According to r²SCAN, La3Ga5SiO14 (P3) has a vibrational free energy F_vib at T = 50 K of 68 meV atom⁻¹, a vibrational free energy F_vib at T = 100 K of 66 meV atom⁻¹, a vibrational free energy F_vib at T = 200 K of 55 meV atom⁻¹, a vibrational free energy F_vib at T = 298 K of 37 meV atom⁻¹, a vibrational free energy F_vib at T = 600 K of -53 meV atom⁻¹ and a vibrational free energy F_vib at T = 1000 K of -228 meV atom⁻¹.
According to r2SCAN+rVV10, HgVO3 (P-1) has a vibrational free energy F_vib at T = 50 K of 64 meV atom⁻¹, a vibrational free energy F_vib at T = 100 K of 61 meV atom⁻¹, a vibrational free energy F_vib at T = 200 K of 46 meV atom⁻¹, a vibrational free energy F_vib at T = 298 K of 23 meV atom⁻¹, a vibrational free energy F_vib at T = 600 K of -82 meV atom⁻¹ and a vibrational free energy F_vib at T = 1000 K of -276 meV atom⁻¹.